When the Y$_2$Pd$_2$O$_7$(331) surface [Fd$\bar{3}$m, cubic] is calculated with r2SCAN+rVV10 (remark: may be polar), the surface energy is 2.00 J/m2.
We ran r²SCAN on the (201) surface of LaGa6 [P4/nbm] and found that its surface energy is 0.71 J/m2.
We ran r2SCAN+rVV10 on the (551) surface of TiSn6O8 [F-43m] (remark: may be polar) and found that its surface energy is 0.52 J/m2.
When the La$_2$SnO(110) surface [C2/c, monoclinic] is calculated with r²SCAN, the work function is 3.10 eV.
When Ca$_4$Ni$_3$O$_{10}$ [Pbca, orthorhombic] is calculated with r²SCAN, the density is 4.58 g/cm³, the energy above competing phases is 73 meV/atom and the cohesive energy is 4.99 eV/atom.
When Sr2MnO3I [P4/nmm] is calculated with r2SCAN+rVV10 (remark: the magnetic order is undecided), the largest atomic moment is 3.26 μB, the magnetisation is 0.37 T, the size of the spin polarisation at Fermi level is 100 % and the lead of parallel spins over the best other order is 0.0 meV per magnetic atom.
We ran r²SCAN on Lu2Sn2O7 [Fd-3m] and found that its electronic permittivity is 4.06, its lowest optical vibration at Γ is 50 cm⁻¹ and its highest vibration at Γ, with the longitudinal shift is 762 cm⁻¹.
We ran r²SCAN on a neutral nitrogen-site vacancy (VN) in Sr$_{21}$B$_6$N$_{20}$ [P1, triclinic] (N-rich limit) and found that its formation energy is 0.50 eV.